We ran r2SCAN meta-GGA on an O atom (bonded to 2 In and 1 Ga; to 2 In, 1 Ga and 1 Zn without the defect; 3.05 Å from the defect) at interstitial H (charge -1; as a hydroxyl; nearest metals Zn at 2.5 Å, Ga at 2.8 Å, In at 2.9 Å, Zn at 3.0 Å and Ga at 3.1 Å) in amorphous InGaZnO4 (cooled at 270 K/ps) (remark: such values missed their lab check; a learned potential made the glass; metals trap two of the electrons, and in HSE06 such forms are almost never as stable as charge +1; includes a lasting rearrangement of the glass) and found that its ¹⁷O quadrupole coupling C_Q (eQV_zz/h) is -3.61 MHz and its quadrupole asymmetry parameter η is 0.81.
When ZrO2 (polar orthorhombic, Pca2_1) co-doped with Y on 6.25% and Ce on 3.12% of cation sites, with charge-compensating vacancies on 1.56% of the O sublattice (stress-free, one quasi-random Zr29Y2CeO63 cell, uniform polarization reversal through the tetragonal structure) is calculated with DFT-LDA (remark: not checked against measurements), the ferroelectric switching barrier is 25.9 meV per formula unit, the relative energy of the reversed state (initial state = 0, dopants not redistributed) is 21.7 meV per formula unit and the half of the polarisation reversal 2P_s along the c-axis is 45.5 μC cm⁻².
When the reaction MoCp(CO)2(NO)* → Mo(cyclo[CCHCHCHCH])(CO)2(NO)* + H* on Mo(110) precovered with 1.7 (Cp) per nm² (1.75 nm² cell) is calculated with rev-vdW-DF2 (remark: this method missed its lab check on clean surfaces' barriers; an adsorbed state may be short-lived; it may split as it lands; the barrier may be too high, as the path starts above the reactants' lowest state), the activation energy from the adsorbed reactant is 2.33 eV.
We ran PBE0-D3(BJ)//ωB97X-D3(BJ) on the gas-phase dissociative electron attachment e⁻ + HMe-amd → CH3NHCNCH3⁻ + CH3 (parent molecule: N,N'-dimethylacetamidine) (remark: not checked against measurements) and found that its thermodynamic threshold energy at 0 K is 3.03 eV.
When a substitutional fluorine impurity (F_O) in an amorphous oxide of Ga and Zn in the atomic ratio 1:5 (at an O site originally bonded to Ga at 1.82 Å, Ga at 1.84 Å, Zn at 1.98 Å, Fermi level at the conduction band minimum, against ½F2 and ½O2) is calculated with HSE06 (relaxed in HSE06) (remark: a learned potential made the glass; not checked against measurements; one site in one model; the ion has left its site, so it's more like an interstitial near a neutral vacancy), the energy of formation for charge state -1 is 0.08 eV.
When an O atom (neighbours Ga at 1.84 Å (which has 4 O), Ga at 2.05 Å (6 O), In at 2.16 Å (5 O); 3.23 Å from the defect) at an O vacancy (charge +1; the missing O was bonded to 1 In and 2 Zn; nearest metals In at 2.0 Å, Zn at 2.0 Å, Zn at 2.5 Å, In at 3.4 Å and In at 3.4 Å) in amorphous In-Ga-Zn oxide (In:Ga:Zn = 1:3:2) is calculated with r2SCAN meta-GGA (remark: not checked against measurements; a learned potential made the glass; this form is never the stable one in HSE06), the isotropic hyperfine interaction constant of the ¹⁷O nucleus is -33.0 MHz, the principal ¹⁷O HFCC (smallest in magnitude) is -23.7 MHz, the principal value of A(¹⁷O) with the second-largest magnitude is -23.8 MHz and the largest-magnitude principal value of the ¹⁷O hyperfine tensor is -51.6 MHz.
We ran rev-vdW-DF2//r2SCAN+rVV10 on AlMe2Cl adsorbed on GaN(10-10), with one OH on each top Ga and one H on each top N (coverage 1.01 per nm², intact) (remark: not checked against measurements; counts from the monomer, though the vapour can be largely dimers) and found that its E_slab+ads − E_slab − E_ads,free is -1.69 eV.
When an ordered monolayer of the silanetriol C11H26O4Si (O-H* + R-Si(OH)3 → O-Si(OH)2R* + H2O, R = 11-hydroxyundecyl) on SiO2(101) (α-cristobalite, 4.9 single Si-OH/nm²) (4.9 molecules per nm², 2 per cell) is calculated with rev-vdW-DF2 (remark: the silanes aren't cross-linked), the number of gauche defects in the tails is 0 per cell, the ⟨N_bonds⟩ (molecule–surface) is 1 per molecule and the mean bond length between adsorbate Si and surface O is 1.67 Å.